Simulation summary

| Compound | System | Functional | Remark | Result |
|---|---|---|---|---|
| thermal CpCo(CO)2/HCHO ALD of Co on Co(0001) | doses: 10 Pa for 2 s then 100 Pa for 10 s, with 5 s purges | a mean-field microkinetic model on r²SCAN+rVV10//rev-vdW-DF2 (worse than guessing on published processes) | this model missed its lab check; the model has no sink for the precursor's carbon, so any that stays limits growth; saturation is unsure, as dense layers rebuild the surface; no growth of Co, with solid C favoured; that may be false, as this functional puts deposition too far uphill | net Co deposition per ALD cycle at 100 °C 0.00 atoms/nm² |
| CoSi2-on-CoSi2(110) thermal ALD (Co/Si-terminated starting surface, CoH(PF3)4 pulse then Si3H8 pulse) | doses: 10 Pa for 2 s then 100 Pa for 10 s, with 5 s purges | a mean-field microkinetic model on rev-vdW-DF2 (worse than guessing on published processes) | this model missed its lab check; growth from the precursor alone may be false; some by-products' volatility is assumed; no growth of CoSi2; that may be false, as this functional puts deposition too far uphill | net Co deposition per ALD cycle at 200 °C 0.00 atoms/nm²; net Si deposition per ALD cycle at 200 °C 0.0056 atoms/nm²; net Co deposition per ALD cycle at 300 °C 0.0069 atoms/nm²; net Si deposition per ALD cycle at 300 °C 0.014 atoms/nm²; net Co deposition per ALD cycle at 400 °C 0.015 atoms/nm²; net Si deposition per ALD cycle at 400 °C 0.030 atoms/nm² |
| thermal atomic layer deposition of CoAl on Al/Co-terminated CoAl(110) using Co(Me-amd)2 followed by AlCl3 and then H2 | doses: 10 Pa for 2 s then 100 Pa for 10 s then 100 Pa for 10 s, with 5 s purges, Me-amd: N,N'-dimethylacetamidinate | a mean-field microkinetic model on rev-vdW-DF2 (worse than guessing on published processes) | this model missed its lab check; the model has no sink for the precursor's carbon, so any that stays limits growth; self-limited growth, off the film's composition, with solid C favoured | net Co deposition per ALD cycle at 200 °C 0.23 atoms/nm² |